Task: estimate the r²SCAN+rVV10 result for the band of the O-H stretch of weakly hydrogen-bonded OH bonded to Si (the lower in wavenumber of 2 such; 2 modes per cell) at the reacting site before the step O-H* + SiMe2(NMe2)2 → O-SiMe2(NMe2)* + HNMe2 on α-cristobalite SiO2(101) with 4.9 single silanols per nm² (1.6 nm² cell) (remark: not checked against measurements).
Answer: IR intensity per cell with the field normal to the surface 35 km/mol